{"compound": "Ti₄NbCN₄", "space_group": "I4/mmm", "system": "(1 1 0) slab, film 8.5 angstroms in thickness", "method": "PBEsol", "work function [eV]": 3.09}
{"compound": "LaAu₂AgAl₂", "space_group": "P3̄m1", "system": "(112̄0) slab, film 11.0 angstroms in thickness", "method": "rev-vdW-DF2", "work function [eV]": 4.19}
{"compound": "HfNiAuAl", "space_group": "P-3m1", "system": "(10-10) surface, 7.3 Å film", "method": "HISS", "work function [eV]": 4.05}
{"compound": "Zr₂InN", "space_group": "Cmcm", "system": "(0 0 1) slab, film 6.9 angstroms in thickness", "method": "PBEsol", "work function [eV]": 3.53}
{"compound": "Ta4NbMo5", "space_group": "P4/mmm", "system": "(101) surface, 9.4 Å film", "method": "HSEsol", "work function [eV]": 3.94}
{"compound": "CsPtF6", "space_group": "R-3m", "system": "(11-20) surface, 12.0 Å film", "method": "r2SCAN", "work function [eV]": 8.24}
{"compound": "TaNi2Te3", "system": "Co substituting for Ni (9-fold site) in a sheet, 1 in 12", "method": "WC", "remark": "doubtful: the result may have an error that comes from the set-up or the analysis", "work function [eV]": 4.56}
{"compound": "W₂IrRh", "space_group": "I4/mmm", "system": "(1 0 0) slab, film 3.9 angstroms in thickness", "method": "rMS-RPBEl", "work function [eV]": 4.38}
{"compound": "LaPtGe2", "space_group": "Cmcm", "system": "(001) surface, 11.0 Å film", "method": "SG4", "work function [eV]": 3.74}
{"compound": "hP6-tungsten diboride", "system": "(101̄0) slab, film 10.1 angstroms in thickness", "method": "r2SCAN", "remark": "doubtful", "work function [eV]": 4.34}
{"compound": "NbMn₄P₂", "space_group": "P4₂/mnm", "system": "(0 0 1) slab, film 3.6 angstroms in thickness", "method": "r²SCAN+rVV10", "work function [eV]": 4.53}
{"compound": "Y₆P₅As", "space_group": "C2/m", "system": "(0 1 0) slab, film 6.0 angstroms in thickness", "method": "r2SCAN", "work function [eV]": 3.81}
{"compound": "güggenite (MgCu₂O₃)", "system": "(0 1 0) slab, film 4.7 angstroms in thickness", "method": "r2SCAN", "work function [eV]": 5.79}
{"compound": "Co₂AgAl", "space_group": "P3m1", "system": "(112̄0) slab, film 8.1 angstroms in thickness", "method": "r2SCAN", "work function [eV]": 4.33}
{"compound": "Nb₅IrRh₄", "space_group": "P4/mmm", "system": "(1 1 0) slab, film 4.0 angstroms in thickness", "method": "r²SCAN+D3(BJ)-ATM", "work function [eV]": 4.23}
{"compound": "CoNi₂", "space_group": "C2/c", "system": "(0 1 0) slab, film 11.0 angstroms in thickness", "method": "PBEsol", "work function [eV]": 4.52}
{"compound": "La₃PdGa₃Ge₂", "space_group": "P6̄2m", "system": "(101̄0) slab, film 12.5 angstroms in thickness", "method": "HSE06", "work function [eV]": 2.53}
{"compound": "SrAgCrTe₃", "space_group": "P2₁/m", "system": "(0 1 0) slab, film 6.3 angstroms in thickness", "method": "HSE06", "work function [eV]": 4.40}
{"compound": "Cr₂TaNbC₄", "space_group": "R3̄m", "system": "(112̄0) slab, film 7.7 angstroms in thickness", "method": "HSE06", "work function [eV]": 4.45}
{"compound": "PtPb2", "space_group": "I4/mcm", "system": "(100) surface, 10.5 Å film", "method": "AM05", "work function [eV]": 3.57}
{"compound": "BaMg5Pt2", "space_group": "Immm", "system": "(010) surface, 8.2 Å film", "method": "vdW-DF-C09", "work function [eV]": 2.58}
{"compound": "LaScZn₂", "space_group": "P4/mmm", "system": "(1 1 0) slab, film 9.7 angstroms in thickness", "method": "r2SCAN", "work function [eV]": 3.33}
{"compound": "Cs₂RbNbOF₅", "space_group": "I4mm", "system": "(1 0 0) slab, film 6.6 angstroms in thickness", "method": "r2SCAN", "work function [eV]": 1.87}
{"compound": "HfSnSe₄", "system": "sheet", "method": "vdW-DF3-opt2", "work function [eV]": 6.04}